Calculated properties

formula  symmetry  method  hole mass (harmonic mean over directions) [m_e]
Cd2Zn2STe3  R3m, no. 160  r²SCAN  0.229
InAl3AsSb3  R3m  LAK  0.193